Calculated properties

Fe₆Ga₂N (Fm3̄m) by HSE06 => theoretical band-gap energy 0.00 eV
RbCrSe₂O₈ (P3̄) by PBEsol => theoretical band-gap energy 1.43 eV